Simulation summary

DFT-r2SCAN gives the (11-20) surface of In2Ga2N3As (P3m1) (8.9 Å film) an ionisation energy of 4.83 eV.
optPBE-vdW gives a (010) slab of CsMgTe2Tl (No. 12) (9.4 Å slab) (remark: doubtful: it includes the strain energy of another functional's geometry) a surface formation energy of 0.31 J m-2.
DFT-r2SCAN predicts that the (101) surface of Pt3Ga (I4/mcm) (6.7 Å film) (remark: doubtful: the cells may differ in a second way, such as a distortion that only some of them made, so their differences needn't come from the stated change) has a work function φ of 5.23 eV.
DFT-r2SCAN predicts that Sb substituting for Se (site 2 of 2) in Mg2SeTe (Cm) (1 in 12) has a substitution energy of 3.27 eV.